First-principles data

At the r2SCAN ΔSCF on r2SCAN+rVV10 geometries level, a surface Mo atom (bonded to H and 10 Mo, and to Al of the adsorbate; 0.1 Å above the adsorbate-free surface's top heavy atom; one of 3 alike) beside reacted AlH3(NMe3) (split into C3H11AlN (on Mo) and H (on Mo)) on bare Mo(110) (coverage 0.89 per nm²) (remark: its lab check passed, but had no case like this; other products may be lower) shows a Mo 3d5/2 binding energy (referenced to the Fermi level, calibrated to one measured line) of 227.63 eV, a ΔEB(Mo 3d5/2) relative to the substrate line of -0.26 eV, a Mo 3d5/2 BE shift from the substrate line (initial-state part only) of -0.22 eV and a final-state term of ΔEB(Mo 3d5/2) relative to the substrate peak of -0.04 eV.